First-principles data

## Ba2PdZn4Ge3 in C222, Ga substitutional on Zn (Ga(Zn)) (site 3 of 3), 1 out of 12
PET-OMAD-S (machine-learned potential) results
substitutional energy: -0.38 eV

## Sn3Ge8Si in Cm, As substitutional on Ge (As(Ge)) (site 8 of 8), 1 out of 24
r2SCAN meta-GGA results
remark: doubtful
substitutional energy: 0.26 eV

## CaYB2O6 in R-3, Al substitutional on B (Al(B)), 1 out of 8
r2SCAN meta-GGA results
substitutional energy: -0.20 eV

## SrPt3Si2 in P63/mmc, Co substitutional on Pt (Co(Pt)) (7-fold site), 1 out of 18
DFT (PBEsol) results
substitutional energy: 1.04 eV

## inverse Heusler Mn2CoGe, Sb substitutional on Ge (Sb(Ge)), 1 out of 8
MS1 results
remark: doubtful: it includes the strain energy of another functional's geometry
substitutional energy: 1.21 eV

## Rh2Al5 in P63/mmc, Mg substituting for Rh (12-fold site), 1 in 8
PET-OMat-S (machine-learned potential) results
substitutional energy: 3.38 eV

## KC in I41/acd, Si substitutional on C (Si(C)), 1 out of 16
PET-OMat-S (machine-learned potential) results
substitutional energy: 1.47 eV

## Ba3ZrRu2O9 in P63/mmc, S substitutional on O (S(O)) (next to 2 Ru), 1 out of 18
DFT (PBEsol) results
substitutional energy: 2.48 eV

## CaFe2Si2 in I4/mmm, Ge substitutional on Si (Ge(Si)), 1 out of 10
HSE06 hybrid DFT results
remark: doubtful: it includes the strain energy of another functional's geometry
substitutional energy: -0.13 eV

## CaRh2GaSi in P4/nmm, Cu substitutional on Ga (Cu(Ga)), 1 out of 6
HSE06 hybrid DFT results
remark: doubtful: it includes the strain energy of another functional's geometry
substitutional energy: 1.09 eV

## Y6NiIn2 in P-62m, Lu substitutional on Y (Lu(Y)) (14-fold site), 1 out of 18
HSE06 hybrid DFT results
substitutional energy: -0.01 eV

## CaTiSb2 in R-3m, Zr substitutional on Ti (Zr(Ti)), 1 out of 7
PET-OMAD-S (machine-learned potential) results
substitutional energy: -0.55 eV

## WMoS2Se2, As substituting for S (next to 2 Mo and 1 W) in a sheet, 1 in 12
N12 results
remark: doubtful: it includes the strain energy of another functional's geometry
substitutional energy: 1.96 eV

## Ti2Ni in Fd-3m, Sn substitutional on Ni (Sn(Ni)), 1 out of 8
r2SCAN+rVV10 results
substitutional energy: 0.32 eV

## AgIn in P6/mmm, Pb substitutional on Ag (Pb(Ag)), 1 out of 18
r2SCAN meta-GGA results
substitutional energy: 1.09 eV

## thortveitite-type scandium disilicate, Pb substitutional on Si (Pb(Si)), 1 out of 6
r2SCAN+rVV10 results
substitutional energy: 7.63 eV